Simulation summary

Within PBE, AlGaInO₆Sc (space group Cm) (remark: doubtful) is found to have a hole mass (harmonic mean over directions) of 2.314 m_e. Within PBE, GeSSeSn (space group Pmc2₁) is found to have a hole mass (harmonic mean over directions) of 0.325 m_e. Ge₂N₄Sn (space group Pm) was studied in r²SCAN (remark: doubtful), where its hole mass (harmonic mean over directions) equals 3.189 m_e. Within PBE, ordered InP₀.₈As₀.₂ (space group I4̄m2) (remark: doubtful: the gap is so narrow that the bands may be inverted) is found to have a hole mass (harmonic mean over directions) of 0.053 m_e. Within LDA, Hg₂MgTe₄Zn (space group I4̄) is found to have a hole mass (harmonic mean over directions) of 0.115 m_e and a highest zone-centre vibration of the computed cell of 263.7 cm⁻¹. Within r2SCAN+D4, AlInS₃ (space group Cm) is found to have a hole mass (harmonic mean over directions) of 0.780 m_e. cotunnite-type ZrO2 (space group Pnma) was studied in PBEsol, where its hole mass (harmonic mean over directions) equals 1.115 m_e. B₁₂C₂Ge (space group Cm) was studied in PBEsol (remark: doubtful), where its hole mass (harmonic mean over directions) equals 0.696 m_e. Within PBEsol, Y3ScSi6N8O6 (space group Cm) is found to have a hole mass (harmonic mean over directions) of 1.496 m_e. GeN₈Si₂Sn₂Zr (space group Pm) was studied in PBEsol (remark: doubtful), where its hole mass (harmonic mean over directions) equals 1.284 m_e. Within mBJ, BaHf₂O₆Sr (space group I4̄2m) (remark: doubtful) is found to have a hole mass (harmonic mean over directions) of 2.507 m_e. AsBrCrCu (space group R3m) was studied in PBE (remark: doubtful), where its hole mass (harmonic mean over directions) equals 1.734 m_e. Within WC, SrHBr (space group P4/nmm) is found to have a hole mass (harmonic mean over directions) of 0.714 m_e. Within r2SCAN+D3(BJ), ordered Sb₂Se₁.₅Te₁.₅ (space group Pm) is found to have a hole mass (harmonic mean over directions) of 0.669 m_e. GaAl4As3Sb2 (space group R3m) was studied in r²SCAN, where its hole mass (harmonic mean over directions) equals 0.204 m_e. Within LDA, IrSSb (space group Pmn2₁) is found to have a hole mass (harmonic mean over directions) of 0.431 m_e. Within WC, MgGeO₃ (magnesium metagermanate) (space group C2/m) (remark: doubtful) is found to have a hole mass (harmonic mean over directions) of 6.748 m_e. Al₅As₅GaP (space group Pm) was studied in PBEsol, where its hole mass (harmonic mean over directions) equals 0.337 m_e. Within rev-vdW-DF2, BiGeSbTe₄ (space group P2/m) is found to have a hole mass (harmonic mean over directions) of 0.068 m_e. Within LDA, CsHgSbSe2S (space group Cmc21) is found to have a hole mass (harmonic mean over directions) of 0.468 m_e. Al4BP5 (space group Cm) was studied in PBE, where its hole mass (harmonic mean over directions) equals 0.336 m_e. YScTa2O8 (space group P1) was studied in PBE (remark: doubtful), where its hole mass (harmonic mean over directions) equals 3.648 m_e. Ag₂ClCuS₃Te (space group Cm) was studied in AM05, where its hole mass (harmonic mean over directions) equals 0.897 m_e and its energy of mixing from Cu3TeS3Cl and Ag3TeS3Cl in the R3m structure equals -2.123 meV/atom. Ge₃S₃Sb₂Te₃ (space group Cm) was studied in r²SCAN, where its hole mass (harmonic mean over directions) equals 0.159 m_e.